First-principles data

- In4S3 in Pnnm: r2SCAN density 5.05 g/cm³, decomposition energy (negative if stable) 17 meV/atom, cohesive energy 3.23 eV/atom